Mg3La (Pm-3m) / HSE06 / lowest optical phonon at the zone centre (negative if imaginary): 124.1 cm⁻¹
ScGa3N3As (P3m1) / r2SCAN / lowest optical phonon at the zone centre (negative if imaginary): 57.25 cm⁻¹